Computed values

Q: What does LDA give for monoclinic GaIn$_{3}$As$_{4}$ (P2/m, monoclinic) (at 6 GPa)?
A: The mean atomic volume is 20.1 Å³ per atom.

Q: What does PBEsol give for rhombohedral Sr$_{2}$AsCl (R$\bar{3}$m, rhombohedral)?
A: The calculated min. direct gap is 1.298 eV.

Task: estimate the r2SCAN result for monoclinic Cd$_{7}$S$_{4}$TeSe$_{2}$ (Cm, monoclinic).
Answer: enthalpy of formation -0.76 eV/atom

Q: What does r2SCAN give for hexagonal Mo$_{2}$P$_{3}$ (P$\bar{6}$m2, hexagonal) ((0001) plane strained biaxially by +0.75%)?
A: The mean atomic volume is 15.7 Å³ per atom.

Task: estimate the r²SCAN+rVV10 result for tetragonal HfZr$_{2}$Ru$_{3}$ (P4/mmm, tetragonal).
Answer: near-Fermi-level density of states (DOS, window half-width ≈ 0.2 eV) 0.233 states/eV per atom

Q: What does PBEsol give for orthorhombic Zr$_{3}$AgAu$_{5}$Al$_{3}$ (Imm2, orthorhombic) (remark: without LO-TO splitting)?
A: The highest optical phonon frequency at Γ is 255 cm-1.

Task: estimate the PBEsol result for orthorhombic IrRuO$_{4}$ (Cmmm, orthorhombic) (periodic 1/1 multilayer).
Answer: ν$_{H}$ 0.341, polycrystalline longitudinal sound velocity 6.736 km s⁻¹, isotropic aggregate V$_{S}$ 3.307 km s⁻¹ and Debye temperature from elastic wave velocities 506.7 K

Q: What does MACE-MPA-0+D3(BJ) (machine-learned potential) give for rhombohedral Se$_{4}$O$_{9}$ (R$\bar{3}$, rhombohedral) ((0001) plane strained biaxially by -3%)?
A: The mean atomic volume is 12.8 Å³ per atom.

Task: estimate the LDA result for cubic Sc$_{3}$Pb (Pm$\bar{3}$m, cubic) (remark: without LO-TO splitting).
Answer: highest optical phonon frequency at Γ 216 cm-1

Q: What does PBEsol+D3 give for rhombohedral LiAuH$_{2}$ (R$\bar{3}$m, rhombohedral) (-1% uniaxial strain parallel to [11$\bar{2}$0])?
A: The mean atomic volume is 9.4 Å³ per atom.

Q: What does MACE-MPA-0 (machine-learned potential) give for orthorhombic Hf$_{2}$Ti$_{2}$CN$_{2}$ (Imm2, orthorhombic)?
A: The B$_{0}$ is 234 GPa.

Q: What does PET-OMAD-S (machine-learned potential) give for orthorhombic In$_{3}$Ga$_{3}$SbAs$_{5}$ (Pmm2, orthorhombic)?
A: The wavenumber of the lowest-lying optical phonon at the Brillouin zone centre (negative if imaginary) is 40.23 cm-1.

Task: estimate the PBEsol result for monoclinic Be$_{2}$Mg$_{2}$Se$_{3}$S (Cm, monoclinic).
Answer: wavenumber of the lowest-lying optical phonon at the Brillouin zone centre (negative if imaginary) 56.38 cm-1, mean electronic dielectric constant ε$_{∞}$ 5.367 and long-wavelength index of refraction (isotropic average) 2.317

Q: What does SCAN give for monoclinic Ba$_{3}$Pb$_{2}$SnS$_{6}$ (C2, monoclinic) (remark: doubtful: it includes the strain energy of another functional's geometry)?
A: The enthalpy of formation is -1.48 eV/atom.

Q: What does BLYP give for trigonal Ga$_{2}$Al$_{2}$AsSb$_{3}$ (P3m1, trigonal)?
A: The near-Fermi-level density of states (DOS, window half-width ≈ 0.2 eV) is 0.045 states/eV per atom.

Task: estimate the PET-OMAD-S (machine-learned potential) result for MgCdPt2In2 (P-4m2).
Answer: elastic modulus C$_{44}$ 19.77 GPa, ν$_{H}$ 0.399, polycrystalline longitudinal sound velocity 3.450 km s⁻¹, isotropic aggregate V$_{S}$ 1.417 km s⁻¹ and Debye temperature from elastic wave velocities 172.7 K